W on the vanadium site in NbVP (P31m, trigonal) (on 1 of 9 sublattice sites) was studied in PBEsol+DMFT, where its largest lasting magnetic moment of any d shell in the paramagnetic regime equals 0.237 μB and its maximum equal-time d-shell moment equals 1.853 μB.
Within PBEsol+DMFT, a neutral vacancy on the Pt sublattice (site 2 of 5) in WRhPt<sub>14</sub> (P4/mmm, tetragonal) (32-atom supercell) is found to have a largest lasting magnetic moment of any d shell in the paramagnetic regime of 0.257 μB and a maximum equal-time d-shell moment of 1.294 μB.
Cd on the Nb site in L10 NbIr (on 1 of 16 sublattice sites) was studied in PBEsol+DMFT, where its largest lasting magnetic moment of any d shell in the paramagnetic regime equals 0.151 μB and its maximum equal-time d-shell moment equals 1.720 μB.
Within PBEsol+DMFT, Sc<sub>3</sub>CrS<sub>6</sub> (R-3, rhombohedral) is found to have a largest lasting magnetic moment of any d shell in the paramagnetic regime of 3.081 μB and a maximum equal-time d-shell moment of 3.297 μB.